Q: What does r²SCAN give for Ni3P (trinickel phosphide) in P6322, no. 182?
A: The E_f is -0.1 eV/atom.
In experiments on Ni3P (I-4), the formation enthalpy is -220 kJ/mol, or -0.57 eV/atom.

Task: estimate the GGA-PBEsol result for NaYCl2Br2 in R3m, no. 160.
Answer: E_f -2.0 eV/atom

Task: estimate the revTPSS result for LiHfRhPb in F-43m.
Answer: E_f -0.5 eV/atom

Q: What does OFR2 give for MnFe2Sn in P4/mmm (remark: doubtful: it includes the strain energy of another functional's geometry)?
A: The E_f is 0.1 eV/atom.

Q: What does MS1 give for HfSiC2 in Pmc21 (remark: doubtful: it includes the strain energy of another functional's geometry)?
A: The E_f is -0.1 eV/atom.

Task: estimate the SevenNet-l3i5 (machine-learned potential) result for Ca2IrO4 in I4/mmm.
Answer: E_f -1.9 eV/atom

Task: estimate the r²SCAN result for CoPdFe6Pt2Ni6 in Cm.
Answer: E_f -0.1 eV/atom

Task: estimate the r2SCAN+rVV10 result for MoPt4S6Se4 in P3m1, no. 156.
Answer: E_f -0.5 eV/atom

Task: estimate the PET-MAD-S 1.6 (machine-learned potential) result for MgB2GeN4 in I-42m, no. 121.
Answer: E_f -0.6 eV/atom

Task: estimate the GGA-PBEsol result for CoAg3Cu4 in P2/m.
Answer: E_f 0.2 eV/atom

Q: What does GGA-PBEsol give for HfGa12 in Fm-3m, no. 225?
A: The E_f is 0.4 eV/atom.

Q: What does r²SCAN give for HfRuGa2 in Cmcm, no. 63?
A: The E_f is -0.5 eV/atom.

Task: estimate the LDA result for Ga4TeSe3 in R3m, no. 160 (remark: doubtful: it includes the strain energy of another functional's geometry).
Answer: E_f -0.5 eV/atom

Q: What does MS2 give for Cs2AuAs in Cmcm, no. 63 (remark: doubtful: it includes the strain energy of another functional's geometry)?
A: The E_f is -0.5 eV/atom.

Q: What does GGA-PBEsol give for TiWIrCu in Pm?
A: The E_f is -0.2 eV/atom.

Task: estimate the TM result for Cr3FeS4 in I-42m, no. 121 (remark: doubtful: it includes the strain energy of another functional's geometry).
Answer: E_f -0.2 eV/atom